DFT results

clean Co(0001), surface Co atom (bonded to 9 Co, and to Ga of the adsorbate; 0.2 Å above the adsorbate-free surface's top heavy atom; one of 3 alike) beside intact adsorbed GaEt3, surface concentration Γ = 1.19 nm⁻² / RPBE ΔSCF on r2SCAN+rVV10 geometries (remark: its lab check passed, but had no case like this; at best metastable, as a reacted form is lower; about the mean of a spin-split line) / Co 2p3/2 BE shift from the substrate signal -0.16 eV